Calculated properties

formula & symmetry & case & functional & remark & result \\
\hline
O at an interstitial site in amorphous In-Ga-Zn oxide (In:Ga:Zn = 4:2:3 at. ratio) & - & at a site where it rests at charge 0 as a peroxide ion, with O bonded to In at 2.12 Å, In at 2.20 Å, In at 2.55 Å, and O bonded to Zn at 1.94 Å, In at 2.18 Å, Ga at 2.23 Å, Fermi level at the conduction band minimum, against ½O2 & HISS & a learned potential made the glass; not checked against measurements, and a related check on crystals missed; one site in one model; includes a lasting rearrangement of the glass & formation energy in charge state -2 -1.72 eV \\
BN & F-43m & P on B's site, neutral & HSE06 & from a small supercell, whose images affect the defect strongly & nearest-neighbor P–B distance 1.87 Å; spring constant for stretching between phosphorus and the closest boron atom 16.7 eV/Å² \\
SiBr$_{4}$ adsorbed on the clean C54 TiSi$_{2}$(001) surface & - & molecular adsorption, coverage 0.64 nm⁻² & r²SCAN+rVV10 & partly dissociated, with a bond stretched by over 18%; the thin slab distorts; the surface is metastable, as it has a lower form; at best metastable, as a reacted form is lower in r2SCAN+rVV10 & E$_{def}$,surf 0.30 eV; adsorbate deformation energy 3.49 eV; interaction energy of the strained adsorbate and surface in the distortion/interaction analysis -6.77 eV; adsorption energy contribution from nonlocal vdW correlation -0.57 eV; ΔZPVE upon adsorption -0.03 eV; largest harmonic wavenumber of the adsorbed species 396 cm⁻¹ \\
Cu-Al compound CuAl$_{2}$ & I4/mcm & freestanding nanowire (growth direction [110], diameter 0.8 nm), 30 atoms per unit cell, composition Al$_{20}$Cu$_{10}$ & RPBE on rescaled r²SCAN geometries & this method missed its lab check on elements' work functions & work function 4.11 eV \\
amorphous C$_{96}$H$_{54}$ (a-C:H, [H] = 36 at.%) & - & reaction C=C + H2O → C(OH)-CH of one molecule with one C=C bond, at one 1.34 Å bond picked as typical, with the attacked C bonded to 1 H and 2 C, and the double bond's other C to 3 C at angles of 117° and 126° to the bond & transition-state theory on r²SCAN+rVV10 & not checked against measurements; the glass is a bond-switching model; no tunnelling or back reaction & log₁₀(k$_{0}$/s⁻¹) at 900 °C, with the zero-point term absorbed into the prefactor k$_{0}$ 12.8 \\
t-phase (P42/nmc) ZrO$_{2}$ with Al and Sc dopants on 6.25% and 6.25% of the cation sites and compensating vacancies on 3.12% of the O sublattice & - & cell and ions relaxed to zero stress, single Zr$_{28}$Al$_{2}$Sc$_{2}$O$_{62}$ SQS cell & LDA & not checked against measurements; the tetragonal cell is distorted, and is tetragonal only on average & ε$_{∞}$ (mean) 5.34 \\
orthorhombic ScRuSi & - & - & r²SCAN + Boltzmann transport & this method missed its lab check; the mean free path is too short for Boltzmann transport to be reliable & ρ$_{ph}$ along the a axis at 673 K 312 μΩ·cm; ρ$_{ph}$ along the b axis at 673 K 97.9 μΩ·cm; phonon-limited electrical resistivity along c at 673 K 166 μΩ·cm; phonon-limited electrical resistivity at 673 K, averaged over directions 154 μΩ·cm \\
a-Zr$_{2}$Al$_{2}$O$_{7}$ & - & reaction Zr-O + H2O → Zr-OH + H-O of one molecule with one Zr-O bond, at the TS geometry, for one 2.06 Å bond chosen as representative, with 8 O around the Zr under attack and 3 Zr around the leaving O, at 111° and 121° to the bond & r²SCAN+rVV10 & a learned potential made the glass; other bonds change too; the highest of 2 saddles; the attacked bond doesn't fully break; a higher saddle may lie on the way & Bader charge on the attacked Zr atom 2.66 e; QTAIM charge of the leaving O atom -1.34 e; net Bader charge on the reacting molecule's O -1.38 e; AIM charge on the hydrogen atom being transferred 0.62 e \\
Si$_{2}$H$_{6}$ bound to the Si-terminated (210) face of TiSi (unit cell with b < c < a) & - & - & detailed balance with unit sticking on RPBE//rev-vdW-DF2 & the same calculation in rev-vdW-DF2 missed its lab check on binding energies; an adsorbate has partly split & log10 k$_{des}$ (s⁻¹) at 200 °C 9.4; log10 k$_{des}$ (s⁻¹) at 300 °C 10.9; log10 k$_{des}$ (s⁻¹) at 400 °C 11.9 \\
amorphous In-Ga-Zn-O (In:Ga:Zn = 1:3:2) & - & O atom (bonded to 1 In and 2 Ga; 2.95 Å from the defect) at an O vacancy holding one H (charge -1; as H on metal; the missing O was bonded to 3 Ga and 1 Zn; nearest metals Ga at 2.0 Å, Ga at 2.2 Å, Ga at 2.4 Å, Zn at 2.4 Å and Ga at 3.0 Å) & r2SCAN & such values missed their lab check; a learned potential made the glass; it may ionize in a larger cell; metals trap two of the electrons, and in HSE06 such forms are almost never as stable as charge +1; includes a lasting rearrangement of the glass & ¹⁷O NMR quadrupolar coupling parameter C_Q 5.49 MHz; quadrupole asymmetry parameter η 0.25 \\
Mg and Hf co-doped wurtzite Al$_{0.67}$Sc$_{0.33}$N (8.33% and 8.33% of cation sites, respectively) & - & zero pressure, one Al$_{24}$Sc$_{16}$Hf$_{4}$Mg$_{4}$N$_{48}$ SQS, single-domain state & r²SCAN+rVV10 & not checked against measurements & 33 component of the piezoelectric stress tensor e 3.44 C/m2; 31 component of the piezoelectric stress tensor e -0.82 C/m2; 15 component of the piezoelectric stress tensor e -0.18 C/m2; piezoelectric stress constant e$_{31}$,f of a clamped thin film -4.19 C/m2 \\
amorphous InGaZnO$_{4}$ & - & Ga atom (bonded to 4 O at 1.82 to 1.91 Å), non-defective cell, melt-quench realization 7 & HSE06 on r²SCAN geometries & such values missed their lab check; a learned potential made the glass; the sign means little, as η is near 1 & ⁷¹Ga NMR quadrupolar coupling parameter C_Q -16.5 MHz \\